First-principles data

At the PET-OMAD-S (machine-learned potential) level, Ir4NiSi2 (R-3m) (+4.5% biaxial strain in the (0001) plane, other dimensions held) shows a strain energy of 90.08 meV atom⁻¹ and a ⟨σ∥⟩ (tension positive) of 21.22 GPa.